{"formula": "CuInGa", "sg": "Pmmm", "xc": "r2SCAN", "unscreened plasma energy of free electrons [eV]": 6.71, "least unscreened plasma energy over polarisations [eV]": 6.34, "lowest plasmon [eV]": 13.11, "plasmonic quality −ε1/ε2 at 633 nm": 0.48, "sunlight absorbed by an opaque piece [%]": 27, "daylight through a 10 nm film [%]": 10}
{"formula": "Zn3Pt4MgY2", "sg": "P-4m2, No. 115", "xc": "r2SCAN", "unscreened plasma energy of free electrons [eV]": 5.07, "least unscreened plasma energy over polarisations [eV]": 4.97, "plasmonic quality −ε1/ε2 at 633 nm": 0.34, "sunlight absorbed by an opaque piece [%]": 36, "daylight through a 10 nm film [%]": 31, "width of hyperbolic range [eV]": 0.00}